DFT results

Q: What does LAK on r2SCAN geometries give for an O atom (bonded to 1 In and 2 Zn; 1.71 Å from the defect) at interstitial H (charge +1; as a hydroxyl; nearest metals Zn at 2.3 Å, Ga at 2.4 Å, Zn at 2.4 Å, In at 2.6 Å and Zn at 2.7 Å) in InGaZnO₄ quenched into the amorphous state at 3 K ps⁻¹ (remark: such values missed their lab check; a learned potential made the glass)?
A: The quadrupole coupling C_Q of ¹⁷O is 4.23 MHz.